Simulation summary

## TlPt₂Se₃ in R-3m, #166
r²SCAN+rVV10 results
calculated band gap: 0.98 eV

## Li₂B₃N₃Br₂ in P321, #150
r²SCAN+rVV10 results
volume: 15.9 A^3/atom

## Ca₄Ga₂As₂S₃ in P-6m2, #187
DFT-r2SCAN results
calculated lowest direct bandgap: 1.83 eV

## rock salt titanium(III) nitride in Fm-3m, #225
DFT-r2SCAN results
intrinsic resistivity at 300 K: 16.5 micro-ohm cm
observed: resistivity 25 μΩ cm (bulk)

## beryllium monoxide in Pnnm, #58, temperature: 300, bands: hse06, doping: 19
r²SCAN's bands fitted to HSE06's (with spin-orbit coupling) results
band gap Eg used in the calculation (HSE06 including spin–orbit interaction, overlap counted as negative): 9.40 eV

## Ag₂ZrBr₆ in C2/m, #12
DD-r²SCANH with spin-orbit coupling results
calculated band gap: 3.96 eV

## Cs2Cu3Se3 in Cm
DFT-PBEsol results
ρ_calc: 4.96 g/cm³
DOS(EF): 0.26 per eV per atom

## LiSbTe in F-43m, #216
DFT (LDA) results
ρ_calc: 5.91 g/cm³
DOS(EF): 0.43 per eV per atom

## Ti₂PoO₆ in P-31m, #162
DFT-r2SCAN results
electron effective mass m*: 0.82 m_e

## Sb3AsO6 in P21
r²SCAN+rVV10 results
net magnetization: 0.00 Bohr magnetons per atom

## CuCrO2 in R-3m
r²SCAN+U results
smallest separation ΔE_min to the next band for near-edge hole states: 0.00 eV
hole effective mass in the lightest direction: 2.51 m_e
hole effective mass in the heaviest direction: 9.59 m_e
energy separation between the highest and second-highest valence bands at the VBM k-point: 0.16 eV

## NaSnN in P6₃mc, #186
r²SCAN+rVV10 results
ρ_calc: 5.01 g/cm³
formation energy with respect to competing phases: -24 meV/atom
E_coh: 3.36 eV per atom